| Crystal | Symmetry | Theory | Computed absorption threshold measured from the band-gap energy [eV] | Direct absorption edge (α = 10 μm⁻¹) [eV] | Direct optical absorption coefficient α at λ = 589 nm [per μm] | Theoretical maximum power conversion efficiency of a 0.5 μm thick solar cell from direct absorption [%] |
|---|---|---|---|---|---|---|
| Li7Ni5O12 | C2 | r2SCAN+U shifted to the HSE06 gap | 0.01 | 2.00 | 2.1 | 21.5 |